formula  space group  system  functional  remark  result
alpha-Al2O3  R-3c  interstitial Ru, charge 0, spin 1, about S6 symmetry, nucleus: Ru with 2 Al at 2.20 Å and 6 O at 2.22 Å, part of the defect and with the most spin  HSE06  not checked against measurements; the ground state is unsure  e²Qq/h for ¹⁰¹Ru 136 MHz; EFG asymmetry parameter η 0.00
4H-silicon carbide  -  Ru_i, 4H polytype, charge -1, spin 1/2, about C1 symmetry, nucleus: Ru with 4 C at 2.00 to 2.17 Å and 6 Si at 2.16 to 2.48 Å, part of the defect and with the most spin  r2SCAN on HSE06 geometries  not checked against measurements  e²Qq/h for ¹⁰¹Ru 96.1 MHz